WO₃ (amorphous), reaction W-O + HCl → W-Cl + H-O of one molecule with one W-O bond, at one 1.76 Å bond picked for a low product, with the attacked W bonded to 5 O, and the leaving O to 2 W at an angle of 126° to the bond, in the product by r²SCAN+rVV10 (remark: a learned potential made the glass; its cells are open ones, with large voids; the molecule splits at another bond first) -> d(W–O) between the attacked and leaving atoms 2.28 Å, W–Cl distance (attacked atom to the molecule's Cl) 2.33 Å, distance between the Cl of the molecule and the transferred H 2.61 Å, d(O_leaving–H_transferred) 0.97 Å